According to HISS, an O vacancy plus added NH near the interface between amorphous La₂O₃ and the amorphous SiO₂ beneath it (z = 0.5 Å into amorphous La₂O₃, with z = 0 at interface 1) (remark: one site in one model; a metastable level in HSE06; the passivant doesn't stay bonded at the defect; an unsure charge correction; its depth differs with its charge; the same calculation in HSE06 missed its lab check) has a (+3/+2) charge transition level above the VBM of amorphous La₂O₃ of 2.25 eV.
At the TASK level, interstitial H near the interface of amorphous La2O3 on amorphous HfO2 (5.2 Å into the amorphous HfO2 from interface 1, bonded to 1 O at charge +1, bonded to 3 Hf at charge -1) (remark: one site in one model; the same calculation in HSE06 missed its lab check) shows a (+1/-1) charge transition level above the VBM of amorphous La₂O₃ of 2.40 eV.